Calculated properties

Formula	Space group	Theory	Remark	Formation energy from the elements [eV per atom]
orthorhombic Mg₃HgO₄	Pmmm, No. 47	BLYP+D3	-	-2.32
Ta2W3Ti2	R-3m	optB88-vdW	doubtful: it includes the strain energy of another functional's geometry	-0.01